First-principles data

Within r2SCAN, MgZr2Zn6 in No. 191 is found to have an imaginary part of the interband dielectric function at 0.5 eV of 68, an imaginary part of the interband dielectric function at 0.75 eV of 40, an imaginary part of the interband dielectric function at 1 eV of 37, an imaginary part of the interband dielectric function at 1.25 eV of 32, an imaginary part of the interband dielectric function at 1.5 eV of 25 and an imaginary part of the interband dielectric function at 2 eV of 19.

MnCu4 in No. 87 was studied in r2SCAN, where its bare Drude plasma energy equals 7.25 eV, its lowest bulk plasmon energy equals 10.91 eV, its plasmonic figure of merit −ε′/ε″ at 633 nm equals 0.20, its solar absorptivity of the opaque material equals 35 %, its luminous transmittance of a 10 nm thick film equals 27 % and its width of the photon-energy range with hyperbolic dispersion equals 0.00 eV.